First-principles data

## interstitial C near the interface of Al2O3 on 4H-SiC(0001), 1.7 Å into the amorphous Al2O3 from interface 2, the C face, (000-1), of 4H-SiC against Al2O3, bonded to 1 Al + 2 O at charge 0, bonded to 2 Al + 1 O at charge -4
TASK results
remark: one site in one model; includes a wider rearrangement of the stack; involves a charge that breaks a bond of the interface's own; the defect moves or rebonds away from this site; not converged with the cell's size; the same calculation in HSE06 missed its lab check
Et − Ev (-2/-4), 4H-SiC: 2.06 eV